First-principles data

Formula	Symmetry	Method	avg. NN distance at the Co site (6 neighbors) [Å]
honeycomb Li3Co2SbO6	-	PBE	2.134
monoclinic Li2VCoS4	C2/m	PBEsol	2.285
CoNi3Ge2Si2	Pm	PBE	2.370